Calculated properties

AlN, Tc-for-Al substitution, charge +1, spin 1/2, about Cs symmetry, nucleus: Al with 4 N at 1.86 to 1.95 Å, 2.93 Å from the atom with the most spin by HSE (remark: the isotropic part lacks core polarization) → principal ²⁷Al hyperfine value (smallest in size) 26.5 MHz, principal ²⁷Al hyperfine value (middle in size) 27.3 MHz, principal ²⁷Al hyperfine value (largest in size) 33.8 MHz
θ-Al2O3, defect pair of a N-for-O substitution and a Hf-for-Al substitution, charge -1, spin 1/2, on the Al site with 6 O at a mean 1.93 Å and the O site with 4 Al at a mean 1.93 Å, about Cs symmetry, nucleus: Al with 6 O at 1.80 to 1.97 Å, 3.06 Å from the atom with the most spin, mean of 2 alike by HSE (remark: the isotropic part lacks core polarization) → principal ²⁷Al hyperfine value (smallest in size) 59.9 MHz, principal ²⁷Al hyperfine value (middle in size) 60.2 MHz, principal ²⁷Al hyperfine value (largest in size) 65.3 MHz